Computed values

## amorphous In-Ga-Zn oxide (In:Ga:Zn = 3:1:1), In atom (bonded to 5 O; 3.59 Å from the defect) at an O vacancy holding one H (charge -1; as H on metal; the missing O was bonded to 2 In and 2 Zn; nearest metals Zn at 1.7 Å, In at 1.9 Å, Zn at 2.2 Å, In at 2.4 Å and Zn at 3.3 Å)
DFT-r2SCAN results
remark: such values missed their lab check, which had only other elements; a learned potential made the glass; it may ionize in a larger cell; metals trap two of the electrons, and in HSE06 such forms are almost never as stable as charge +1
¹¹⁵In nuclear quadrupole coupling constant (C_Q): 138 MHz
EFG asymmetry parameter η: 0.53